DFT results

Q: What does transition-state theory on r2SCAN on r2SCAN+rVV10 geometries give for one N2 molecule in amorphous hydrogenated silicon-rich nitride (SiN:H) with 13 atomic percent hydrogen (simulation cell Si₅₂N₅₆H₁₆) (remark: not checked against measurements; the glass is a bond-switching model; for the intact gas, which may also react with the glass; may be too low, as a cell with no path isn't counted; uncertain by an order of magnitude or more; a real film may be far more permeable; in some cells the gas reacts beyond the saddle, or the gas is partly an ion, which semilocal DFT favours)?
A: The log10 permeability in mol/(m s Pa) at 25 °C (dilute-gas limit, median of 3 cells) is -94.6, the log10 permeability in mol/(m s Pa) at 200 °C (dilute-gas limit, median of 3 cells) is -65.4 and the log10 permeability in mol/(m s Pa) at 400 °C (dilute-gas limit, median of 3 cells) is -50.6.

Q: What does transition-state theory on HSE06-D3(BJ)//r2SCAN+rVV10 give for the reaction O-GaEt2* + O3 → O-GaEt(CH2CH2-OOOH)* (oxidant's insertion; following O-H* + GaEt3 → O-GaEt2* + C2H6; the grafted Ga is bonded to one O and one OH of the surface) on β-Ga₂O₃(010), hydroxylated, terminal OH 5.8 nm⁻², bridging OH 5.8 nm⁻² (slab model with a 1.37 nm² lateral cell) (remark: not checked against measurements; a higher saddle may lie on the way; a lower path may exist; one determinant describes ozone poorly)?
A: The base-10 logarithm of the per-site rate (s⁻¹, per free site) of barrier crossing from the gas at 1 Torr and 300 °C is -0.2 and the base-10 logarithm of the per-site rate (s⁻¹, per free site) of barrier crossing from the gas at 1 Torr and 400 °C is 0.1.

Q: What does RPBE on r2SCAN geometries give for Os diffusion by exchange with a vacancy in Ni₂Si (No. 62) (Ni-substitutional, in a pair with V_Ni, axes chosen so that c > a > b, rich limits at Δμ_i = 0 or zero vacancy formation energy, whichever is reached first, without other compounds) (remark: the same calculation in r2SCAN missed its lab check; diffusion in real samples may be far faster)?
A: The diffusion activation energy at the equilibrium vacancy concentration under Ni-rich conditions is 2.55 eV and the diffusion activation energy at the equilibrium vacancy concentration under Si-rich conditions is 1.78 eV.

Task: estimate the r2SCAN on HSE06 geometries result for the F–N complex (F_O–N_O) in corundum (Al₂O₃) (charge -1, spin 1/2, about C1 symmetry, nucleus: Al with 5 O at 1.87 to 2.11 Å, with the most spin) (remark: this charge is never the stable one).
Answer: quadrupole coupling constant C_Q(²⁷Al) -8.81 MHz and ∫(ρ↑ − ρ↓) dV over the atom's Voronoi cell 0.411 electrons

Q: What does HSE06 on r2SCAN geometries give for a Zn atom (bonded to 5 O; 3.90 Å from the defect) at an O vacancy (charge 0; the missing O was bonded to 3 In and 1 Ga; nearest metals In at 1.5 Å, Ga at 1.8 Å, In at 2.3 Å, In at 2.4 Å and Zn at 3.0 Å) in amorphous In-Ga-Zn oxide (In:Ga:Zn = 3:1:2) (remark: such values missed their lab check; a learned potential made the glass; it may ionize in a larger cell; the sign means little, as η is near 1)?
A: The ⁶⁷Zn NMR quadrupolar coupling parameter C_Q is -14.4 MHz.

Task: estimate the DFT (PBEsol) result for the band of the Ge-Si stretch of SiH2 bonded to Cl and Ge (one mode per cell) at the reacting site after the step SiH3Cl(g) → SiH2Cl* + H* (at neighbouring atoms of two dimers in one row (bare Si and bare Ge)) on bare Si(001)-2×1 (computational cell 2.4 nm² in area) (remark: not checked against measurements; the product may have lower forms).
Answer: absolute IR intensity A per cell (E-field perpendicular to the surface) 0.2 km/mol

Task: estimate the ωB97M-V/SMD//B3LYP-D4 result for the aqueous cleavage of the Si-N bond of Si(NH2)F2-NHSiH3 (a cluster model of silicon nitride) by HO2⁻ (keeping its O-O bond) (3 further explicit waters, etchant at 1 mol/L, associative path) (remark: this method missed its lab check; ωB97M-V's Si-N barriers are far below those from measured etch rates).
Answer: ΔG‡(25 °C, largest rise from reactants or any earlier minimum) 36.3 kJ/mol and log10 k (Eyring, per bond, k in s⁻¹, 25 °C, 1 M etchant) 6.4

Q: What does r2SCAN with half a core hole give for an O atom (of a hydroxyl; neighbours Zn at 2.00 Å (which has 4 O), In at 2.18 Å (6 O), In at 2.26 Å (6 O); H at 1.011 Å; 1.01 Å from the defect) at interstitial H (charge +1; as a hydroxyl; nearest metals Zn at 2.3 Å, In at 2.6 Å, In at 2.7 Å, In at 2.8 Å and In at 2.8 Å) in amorphous In-Zn-O with In:Zn = 2:1 (remark: such values missed their lab check; a learned potential made the glass)?
A: The O K-edge XANES onset shift (same atom, with defect minus without) is 1.97 eV and the O K-edge absorption centroid shift relative to the same atom without the defect is 2.11 eV.

Q: What does harmonic transition-state theory on r2SCAN+rVV10//rev-vdW-DF2 give for the reaction SiH2I2* → SiH2I* + I* on Si-terminated CoSi2(111) precovered with 5.4 Co per nm² (1.12 nm² cell) (remark: the same calculation in rev-vdW-DF2 missed its lab check on clean surfaces' barriers; may include the slab's own magnetism; an adsorbed state may be short-lived; it may split as it lands; the saddle has no imaginary mode on a rigid slab; the barrier may be too low, as DFT didn't follow the whole path; an earlier saddle may be higher)?
A: The log10 of the forward rate coefficient in s⁻¹ at 200 °C is 7.8, the log10 of the forward rate coefficient in s⁻¹ at 300 °C is 8.7 and the log10 of the forward rate coefficient in s⁻¹ at 400 °C is 9.2.

Q: What does harmonic transition-state theory on rev-vdW-DF2 give for the reaction HCOOH* → COOH* + H* on Ru(0001) precovered with 5.9 CH3 per nm² (1.02 nm² cell) (remark: this method missed its lab check on clean surfaces' barriers; any barrier to entering the layer is left out)?
A: The log10 of the reactive uptake coefficient at 300 °C, excluding site blocking by the layer is -1.4.

Q: What does PBE0-D3(BJ)//ωB97X-D3(BJ) give for the gas-phase protolysis TaH3Cp2 + HI → TaH2Cp2I + H2 (remark: the same calculation in ωB97M-V missed its lab check on transition metals' reaction enthalpies)?
A: The molar reaction enthalpy Δ_rH at T = 298 K is -98.9 kJ/mol.

Q: What does DFT (PBEsol) give for Fe (No. 229) (under (123)[111̄] shear, all other stress components relaxed)?
A: The elastic strain energy per atom at a shear strain of 1.4% is 0.6 meV atom⁻¹, the elastic strain energy per atom at a shear strain of 3.5% is 3.8 meV atom⁻¹, the elastic strain energy per atom at a shear strain of 7% is 15.3 meV atom⁻¹, the elastic strain energy per atom at a shear strain of 10.5% is 33.9 meV atom⁻¹, the elastic strain energy per atom at a shear strain of 14% is 57.4 meV atom⁻¹ and the elastic strain energy per atom at a shear strain of 17.5% is 83.8 meV atom⁻¹.

Q: What does HSE06 on r2SCAN geometries give for an O atom (bonded to 2 In and 1 Ga at 1.85 to 2.28 Å) in amorphous In-Ga-Zn oxide (In:Ga:Zn = 3:2:1) (defect-free, quenched sample 6) (remark: such values missed their lab check; a learned potential made the glass)?
A: The NQCC C_Q for ¹⁷O is 5.39 MHz.

Task: estimate the rev-vdW-DF2//r2SCAN+rVV10 result for the removal of one surface atom as GeH2(g) on H-saturated Ge(111) (one H bonded to each top Ge atom) after 3.2 H per nm² has been adsorbed (periodic surface cell, 1.25 nm² in area) (remark: not checked against measurements; a rebuilt layer, which a real surface needn't reach; an upper bound).
Answer: removal energy of the most easily removed site found, with surface species providing any ligands 2.17 eV

Task: estimate the r2SCAN+rVV10//rev-vdW-DF2 result for the reaction 3/4 Pt(s) + N2O(g) → 1/4 Pt3O4(s) + N2(g) (remark: not checked against measurements).
Answer: ΔE_el for the reaction -1.43 eV, free energy of reaction, ΔG_r, at 200 °C and a partial pressure of 1 bar for each gas -1.39 eV, free energy of reaction, ΔG_r, at 300 °C and a partial pressure of 1 bar for each gas -1.37 eV and free energy of reaction, ΔG_r, at 400 °C and a partial pressure of 1 bar for each gas -1.36 eV

Q: What does DFT (PBEsol) give for the band of the symmetric Rh-F stretch of F bonded to three Rh (one mode per cell) at the reacting site after the step MoF6 → MoF5* + F* on clean Rh(111) (computational cell 1.0 nm² in area) (remark: such values missed their lab check in r2SCAN+rVV10; the product may have lower forms)?
A: The harmonic vibrational frequency is 370 cm-1.